Computed values

formula  space group  system  functional  result  measured
Zr7N6H2  R-3m  -  anisotropic Eliashberg theory in r2SCAN  T_c (anisotropic Eliashberg, r2SCAN) 0.0 K  -
monoclinic Ca2V2O7  #12  -  Meep, on r2SCAN with the gap of HSE06  wire-grid polarizer extinction ratio at 193 nm 21.9 dB; wire-grid transmission for the passed polarisation at 193 nm 33 %  -
zinc blende ZnO  -  temperature: 300  HSE  κ_L along the highest-κ_L direction (BTE, HSE06, 300 K) 59.62 W/m-K; HSE06-BTE average κ_lat at room temperature with no isotope scattering 66.90 W/m-K; fraction of the scattering of heat-carrying phonons arising from four-phonon (4ph) processes in an HSE06 Boltzmann transport calculation at room temperature 11.6 %; Λ at κ_cum/κ_L = 0.5 (HSE06 phonon BTE, 300 K) 152.3 nm; HSE06 lattice thermal conductivity in the a direction at room temperature from the phonon BTE 59.62 W/m-K; b-axis lattice thermal conductivity at room temperature (HSE06, phonon BTE) 59.62 W/m-K  ZnO (wurtzite, P63mc): thermal conductivity 60 W/(m K) (in the basal plane)
trigonal Li4Be2As2S  #164  carriers: holes, per-atom: 0.05  r²SCAN  r2SCAN-calculated critical temperature for superconductivity at a hole doping level of 0.05 per atom 0.7 K; superconducting critical temperature T_c at a hole doping of 0.05 per atom (anisotropic theory, r2SCAN) 0.7 K; λ (r2SCAN, 0.05 holes/atom) 0.37; logarithmic average phonon frequency ω_log at 0.05 holes per atom in r2SCAN 27.3 meV  -
tetragonal Pd2ThS4  #88  -  r2SCAN with the gap of HSE06, with independent particles  film extinction coefficient at 248 nm 1.61; thin-film refractive index (n) at λ = 248 nm 2.49  -
trigonal ScAsS  #156  spin-orbit: if heavy  r2SCAN with the coupling to phonons  Sommerfeld constant from r2SCAN with any spin-orbit coupling correction included 3.34 mJ/(mol K²)  -
pyrochlore La2Sn2O7  -  temperature: 300  r²SCAN  c-axis lattice thermal conductivity at room temperature from the Boltzmann transport equation with r2SCAN 7.06 W/m-K  -
orthorhombic Hf2Ta6MoSn3  #66  (041) surface plane  r²SCAN  surface energy γ 1.97 J/m²  -
monoclinic MnFeO3  #4  -  r2SCAN+U  shear modulus μ 63 GPa; Young modulus 168 GPa  -
hexagonal KNbMo2Si6N12  #189  -  r²SCAN  mass density 4.15 g/cm^3; E_compound − E_competing phases -31 meV/atom; cohesive energy 5.89 eV/atom  -
CrTiTaO6  P312  gap: HSE06, wavelength: 193, thickness: 500  r²SCAN  calculated E_P at the smallest direct gap 0.02 eV  -
orthorhombic Hf2Ta2O9  #38  -  r²SCAN  mass density 7.90 g/cm^3; E_compound − E_competing phases 25 meV/atom; cohesive energy 7.56 eV/atom  -
rhombohedral Be2PF  #166  element: P  an NMR calculation (GIPAW in r2SCAN-L)  max. ³¹P CSA span Ω 377 ppm  -
LiScBi  F-43m  -  r²SCAN  maximum on-site magnetic moment 0.39 μ_B; magnetic polarization J 0.00 T; abs((N_↑ − N_↓)/(N_↑ + N_↓)) at E_F 0.00 %; energy gain of the FM state over the most stable alternative spin configuration -15 meV per magnetic atom  -
hexagonal Zn2W3O8  #186  temperature: 300  r2SCAN+U  largest eigenvalue of κ_lat (r2SCAN+U, phonon BTE, T = 300 K) 14.24 W/m-K; κ_l,avg (300 K, isotopically pure, BTE, r²SCAN+U) 11.96 W/m-K; Γ_4ph/Γ_total of heat-carrying phonons at room temperature (r2SCAN+U, BTE) 3.8 %; thermal-conductivity-weighted median phonon mean free path Λ_50 at room temperature (Boltzmann transport, r2SCAN with Hubbard U) 86.1 nm; BTE-calculated LTC along the a axis at room temperature using r2SCAN+U 14.24 W/m-K; b-axis κ_L at room temperature from the phonon BTE with r2SCAN+U 14.24 W/m-K  -
monoclinic MgCd2ZnSb4  #7  -  HSE  calculated energy band gap 0.58 eV  -